Calculated properties

1. Mg2PbP2 (P-3m1): DFT-PBEsol temperature coefficient of the bandgap dE_g/dT around 300 K, excluding thermal expansion -0.143 meV/K, electronic part of the relative permittivity from the PBEsol functional 15.8, PBEsol static relative permittivity ε_r 53.1, PBEsol mean polar optical phonon energy 23 meV